Calculated properties

Within a mean-field microkinetic model on optB88-vdW//rev-vdW-DF2 (worse than guessing on published processes), thermal ALD of NiSi on Ni/Si-terminated NiSi(010) (axes b < a < c) from Ni(CH2CHCH2)2, then SiH3Cl (doses: 10 Pa for 2 s then 100 Pa for 10 s, with 5 s purges) (remark: this model missed its lab check; growth from the precursor alone may be false; the precursor already loosens a ligand as it lands; the model has no sink for the precursor's carbon, so any that stays limits growth; no sign that the precursor is stable; some by-products' volatility is assumed; saturation is unsure, as dense layers rebuild the surface) is found to have an upper edge of the ALD window within the scanned range of 50 to 400 °C of 50 °C.

Within a mean-field microkinetic model on RPBE//rev-vdW-DF2 (worse than guessing on published processes), thermal atomic layer deposition of Ru on Ru(0001) from Ru(Me-amd)2(CO)$_2$ and N$_2$H$_4$, with the metal precursor dosed first (doses: 10 Pa for 2 s then 100 Pa for 10 s, with 5 s purges, Me-amd: N,N'-dimethylacetamidinate) (remark: this model missed its lab check; the precursor already loosens a ligand as it lands; the model has no sink for the precursor's carbon, so any that stays limits growth; no sign that the precursor is stable) is found to have an upper edge of the ALD window within the scanned range of 50 to 400 °C of 325 °C.